PBE0-D3(BJ)//ωB97X-D3(BJ) gives an intermediate of the gas-phase ligand exchange MoOF4 + AlI3 → MoOF3I + AlFI2 (singlet, with both the old and the new bonds, off the path) (remark: not checked against measurements) an enthalpy at 298 K relative to the separated reactants of -78.5 kJ/mol. RPBE on rescaled r²SCAN geometries predicts that a free-standing (100) nanofilm (thickness 0.75 nm) of IrAl (Pm-3m, cubic) (5 atomic layers, symmetric Al termination) has a density of states at the Fermi level of 0.435 states/(eV atom). r²SCAN+rVV10 gives β-Si3N4(0001) terminated by 6.0 NH2 and 6.0 NH per nm², after substitution of 6.0 NH2 per nm² by Br (lateral cell area of 1.50 nm²) (remark: from a provisional projection) a mean Br-Si ICOHP (added Br bonded to 1 Si) of -6.61 eV and a mean Br-Si bond order ICOBI (added Br bonded to 1 Si) of 0.87. r²SCAN+rVV10//rev-vdW-DF2 gives Ru(CO)4 adsorbed on Al-terminated RuAl(100) (remark: the same calculation in rev-vdW-DF2 missed its lab check) an adsorption energy (negative if bound) of -3.14 eV and a formation energy (against Ru(s), CH4(g), H2O(g) and H2(g)) of 7.09 eV.